Simulation summary

Within DFT (PBEsol), Na2MnTeO6 (R3) (spins ferromagnetic) is found to have a hole mass (harmonic mean over directions) of 5.653 m_e and a largest spin moment on one atom of 2.671 μB.
chalcopyrite AlCuTe2 was studied in GLLB-SC, where its hole mass (harmonic mean over directions) equals 0.364 m_e.
Mg8SeTe7 (Pmm2, #25) (+4.5% uniaxial strain along [010], other dimensions held) was studied in DFT (LDA), where its hole mass (harmonic mean over directions) equals 0.378 m_e.
WOBr2I2 (P1) was studied in MS-B86bl (remark: doubtful), where its hole mass (harmonic mean over directions) equals 0.547 m_e.
C17H22B10 (P-1) was studied in DFT (LDA) (remark: doubtful), where its hole mass (harmonic mean over directions) equals 4.794 m_e.
Within LAK, Nb2La2PbO9 (I4/mmm, #139) is found to have a hole mass (harmonic mean over directions) of 0.988 m_e.
Pb4SrSe4S (Immm, #71) (-3% biaxial strain in the (100) plane, other dimensions held) was studied in DFT (r2SCAN) (remark: doubtful), where its hole mass (harmonic mean over directions) equals 0.207 m_e.
Within DFT (PBEsol), SnBa4Ge3O12 (P1, #1) (+2% biaxial strain in the (001) plane) is found to have a hole mass (harmonic mean over directions) of 2.842 m_e and a mean in-plane stress, positive in tension of 2.017 GPa.
Within rev-vdW-DF2, NiN4H6O4 (C2/m, #12) (at 6 GPa) (remark: doubtful) is found to have a hole mass (harmonic mean over directions) of 7.219 m_e.
Within hybrid DFT (HSE06), tetragonal perovskite SnSrO3 (+3% biaxial strain in the (001) plane) (remark: doubtful) is found to have a hole mass (harmonic mean over directions) of 1.598 m_e.
Within DFT (PBEsol), Li2SnGeS4 (Cm) (remark: doubtful) is found to have a hole mass (harmonic mean over directions) of 0.795 m_e.
Within TASK, SnO (Pmn2_1, #31) (+1.8% shear strain between [001] and [010]) is found to have a hole mass (harmonic mean over directions) of 0.735 m_e.
PbRaCl6 (R-3, #148) was studied in MS1, where its hole mass (harmonic mean over directions) equals 2.575 m_e.
TaScN2O (Fmmm, #69) was studied in DFT (PBEsol), where its hole mass (harmonic mean over directions) equals 0.331 m_e.
Within DFT (LDA), MoBaO4 (I4_1/a, #88) (at 16 GPa) is found to have a hole mass (harmonic mean over directions) of 2.728 m_e.
Li2MnSnS4 (Pc) was studied in r2SCAN+rVV10, where its hole mass (harmonic mean over directions) equals 0.895 m_e and its largest spin moment on one atom equals 4.351 μB.
Within DFT (LDA), Ag2CO3 (P21/m) (+2% uniaxial strain along [001], other dimensions held) (remark: doubtful) is found to have a hole mass (harmonic mean over directions) of 1.316 m_e.
CBr2O4 (Pna21) was studied in r2SCAN+rVV10, where its hole mass (harmonic mean over directions) equals 4.339 m_e.
Within GLLB-SC, SnCa2Ba4GeTe8 (C2/m, #12) (+4.5% shear strain between [001] and [010]) (remark: doubtful) is found to have a hole mass (harmonic mean over directions) of 0.820 m_e.
Within PBEsol+U, UCa2As2O10 (C2/m, #12) (remark: doubtful) is found to have a hole mass (harmonic mean over directions) of 3.194 m_e.
Within DFT (r2SCAN), BiTiBaNaO6 (F-43m, #216) (+0.5% biaxial strain in the (001) plane) (remark: doubtful) is found to have a hole mass (harmonic mean over directions) of 1.341 m_e.
PbP2O6F2 (P-3, #147) was studied in DFT (LDA) (remark: doubtful), where its hole mass (harmonic mean over directions) equals 5.271 m_e.
Within DFT (PBEsol), CdMgRb2F6 (Fm-3m, #225) (-2% biaxial strain in the (001) plane) (remark: doubtful: two programs disagree under PBEsol) is found to have a hole mass (harmonic mean over directions) of 5.469 m_e.
scheelite-type VLuO4 (I4_1/a, #88) (+0.8% biaxial strain in the (001) plane) was studied in DFT (PBEsol) (remark: doubtful), where its hole mass (harmonic mean over directions) equals 2.042 m_e.